compound	system	method	remark	shortest bond from adsorbate Ru to surface Si [Å]	shortest bond from adsorbate C to surface Si [Å]	shortest bond from adsorbate Cl to surface Si [Å]	longest Ru-C bond length within the adsorbate [Å]	longest C-O bond length within the adsorbate [Å]	longest Ru-Cl bond length within the adsorbate [Å]
RuCl2(CO)3 adsorbed on Ru(0001) already carrying 12.6 Si adatoms per square nanometre	lateral cell area: 1.59 nm²	rev-vdW-DF2	the surface itself rearranges; an adsorbed state may be short-lived; it may split as it lands; the layer has a lower arrangement that the search missed; the search may have missed a lower arrangement of the layer	2.54	2.02	2.15	1.98	1.19	2.74